Calculations on a slab model of the tetragonal Hf0.5Zr0.5O2 (101) surface (P42/nmc, free-standing, 6 cation layers) (indexed on a 3.6 × 3.6 × 5.2 Å cell, Hf and Zr in alternate planes, 1×2 cell, bare, doped with 1 Si for Hf per 90 Å² cell, dopants in the second cation layer at the face with the lower vacuum level before doping) with r2SCAN+rVV10 (remark: not checked against measurements) yield a mean effective coordination number of Si of 4.0, a mean bond length of Si of 1.675 Å, a mean Bader charge of Si of 3.21 e and a mean change in the bond vectors far from the dopants of 0.04 Å.